Computed values

Cu2ScAlO4 (C2/m, #12), [010] axis strained uniaxially by +1%; DFT (r2SCAN); lattice parameter along the a axis: 11.44 angstrom; unit-cell edge length b: 3.060 angstrom; unit-cell edge length c: 5.288 angstrom; ρ: 4.771 g cm⁻³; average nearest-neighbor distance ⟨dNN⟩: 1.881 angstrom; shortest Cu–neighbor distance in the first coordination shell: 1.843 angstrom
MnAs (Fm-3m, #225); DFT (r2SCAN); heat of formation: -0.42 eV atom⁻¹; vs experimental value: MnAs (P63/mmc): formation enthalpy -14 kcal/mol, or -0.304 eV/atom (298 K)